DFT results

Crystal	Symmetry	System	Functional	Remark	Result
InGa5N6	P3m1	-	GFN1-xTB (tight binding)	-	average volume per atom 13.6 A^3/atom
hexagonal TlScS2	P63/mmc, hexagonal	under biaxial strain of +2% in the (10-10) plane	DFT-PBEsol	-	average volume per atom 22.8 A^3/atom
orthorhombic NbBiLi2O6	Amm2, orthorhombic	-	LAK	doubtful	directionally averaged hole effective mass (harmonic mean) 3.354 mₑ
rhombohedral Al3InO6	R3, rhombohedral	-	PBEsol+D3(BJ)	-	calculated E_gap 3.56 eV
rhombohedral NbTaLi2O6	R-3, rhombohedral	-	MACE-MPA-0 (machine-learned potential)	-	GH 95.42 GPa; Hill-averaged Young's modulus 233.7 GPa; c11 266.2 GPa; c12 56.13 GPa; c13 94.57 GPa; c33 250.2 GPa
trigonal Al2GaYN4	P3m1, trigonal	in the unit cell of ScGaAl2N4	B3LYP	-	calculated lowest direct bandgap 4.148 eV
orthorhombic PtPdGe2	Pmc21, orthorhombic	-	MACE-MPA-0 (machine-learned potential)	without LO-TO splitting	ω_max(Γ) 213 cm^-1
orthorhombic SnVO4	Cmmm, orthorhombic	-	AM05	-	average volume per atom 11.2 A^3/atom